{"compound": "PrCd₂ (10-10) surface", "space_group": "P6/mmm", "system": "8.8 Å thick", "method": "DFT (r2SCAN)", "net magnetic moment [μB per atom]": 1.02}
{"compound": "MnGe₂ (101) surface", "space_group": "I4/mcm", "system": "13.2 Å thick", "method": "hybrid DFT (HSE06)", "net magnetic moment [μB per atom]": 1.07}
{"compound": "BaMn₂Ge₂", "space_group": "I4/mmm", "method": "DFT (r2SCAN)", "net magnetic moment [μB per atom]": 1.23}
{"compound": "CrRh₃", "system": "(100)-oriented film, ~8 Å thick", "method": "DFT-LDA", "net magnetic moment [μB per atom]": 0.36}
{"compound": "MnSn (10-10) surface", "space_group": "P6/mmm", "system": "12.3 Å thick", "method": "DFT (PBEsol)", "net magnetic moment [μB per atom]": 1.10}
{"compound": "Fe₂PdNi (100) surface", "space_group": "I4/mmm", "system": "9.0 Å thick", "method": "HSEsol", "remark": "doubtful: the cells may be in different spin or electronic states, so their differences needn't come from the stated change", "net magnetic moment [μB per atom]": 1.90}
{"compound": "BaMnPtO₆ (11-20) surface", "space_group": "P312", "system": "10.2 Å thick", "method": "BLYP", "net magnetic moment [μB per atom]": 0.11}
{"compound": "TbHg (110) surface", "space_group": "Pm-3m", "system": "10.4 Å thick", "method": "DFT (PBEsol)", "net magnetic moment [μB per atom]": 2.90}
{"compound": "ZrMnPt₂ (100) surface", "space_group": "I4/mmm", "system": "12.0 Å thick", "method": "hybrid DFT (HSE06)", "net magnetic moment [μB per atom]": 1.08}
{"compound": "Mn₂Rh₃Ge (010) surface", "space_group": "Cmmm", "system": "19.2 Å thick", "method": "DFT (PBEsol)", "net magnetic moment [μB per atom]": 1.46}
{"compound": "IrNi₅ (110) surface", "space_group": "C2/m", "system": "12.8 Å thick", "method": "DFT (PBEsol)", "net magnetic moment [μB per atom]": 0.56}
{"compound": "HfIrCoIn", "space_group": "F-43m", "system": "(110) surface, 9.0 Å film", "method": "DFT-LDA", "net magnetic moment [μB per atom]": 0.00}